DFT results

| compound | system | functional | remark | transition level below conduction band (+2/0) [eV] | transition level below conduction band (+2/0, with both charges kept at one site) [eV] |
|---|---|---|---|---|---|
| O-vacancy defect in a-InGaZnO4 cooled at 270 K ps⁻¹ | O coordination 2 In + 1 Ga, mean of 5 sites | DFT-HSE06 | a learned potential made the glass; not checked against measurements; the RPA puts such levels lower in energy; some of its traps are shallow in r2SCAN, and may ionise in a larger cell | 0.15 | 0.31 |